{"formula": "otherwise H-saturated Si(001)(2×1) containing SB steps without rebonding", "case": "reaction SiH3CH3(g) → SiH2CH3* + H* (dissociative adsorption) at two neighbouring atoms of a step's edge (bare Si and bare Si), lateral cell area of 4.73 nm²", "xc": "transition-state theory on RPBE//r2SCAN+rVV10", "remark": "r2SCAN+rVV10 missed its lab check on barriers; a spin crossing wasn't calculated", "log10 r (r in s⁻¹ per free site), from the gas phase at 1 Torr and 400 °C": -1.8, "log10 r (r in s⁻¹ per free site), from the gas phase at 1 Torr and 600 °C": -1.0, "log10 r (r in s⁻¹ per free site), from the gas phase at 1 Torr and 800 °C": -0.4, "log10 r (r in s⁻¹ per free site), from the gas phase at 1 Torr and 1000 °C": 0.1}
{"formula": "monoclinic (P21/c) ZrO2 with Ga on 3.12% of the cation sites and Nb on 3.12% of the cation sites", "case": "stress-free, one quasi-random Zr30GaNbO64 cell", "xc": "HSE06", "mean static dielectric constant at fixed strain": 19.8, "lowest principal static dielectric constant at constant strain": 16.7, "intermediate principal static dielectric constant at constant strain": 20.5, "maximum principal value of the clamped static dielectric tensor (constant strain)": 22.3}
{"formula": "(O2)_i in amorphous In–Ga–Zn–O (In:Ga:Zn = 1:3:2)", "case": "charge -2, as a peroxide ion, with O bonded to Ga at 2.06 Å, Ga at 2.15 Å, and O bonded to Ga at 1.99 Å, In at 2.47 Å", "xc": "r²SCAN", "remark": "a learned potential made the glass", "O–O bond length [angstrom]": 1.490, "harmonic frequency of the defect's highest localized mode with the host clamped [cm^-1]": 832, "mean Bader charge on those oxygen atoms [e]": -0.71}
{"formula": "SiC", "sg": "F-43m", "case": "recoiling C atom, bonded to 4 Si, 184-atom cell at 0 K, kicked about 3° off [100], 52° from pointing at a bonded neighbour, on a line that passes 0.2 Å from the C atom 4.3 Å ahead, one trajectory after a recoil of 18.8 eV", "xc": "r2SCAN molecular dynamics", "distance between the recoiling atom and its original site 23.91 fs into the recoil [angstrom]": 2.53, "distance between the recoiling atom and its original site 37.59 fs into the recoil [angstrom]": 2.96, "distance between the recoiling atom and its original site 53.7 fs into the recoil [angstrom]": 3.22, "distance between the recoiling atom and its original site 82.95 fs into the recoil [angstrom]": 3.59, "distance between the recoiling atom and its original site 120.18 fs into the recoil [angstrom]": 3.99, "distance between the recoiling atom and its original site 181.91 fs into the recoil [angstrom]": 3.66}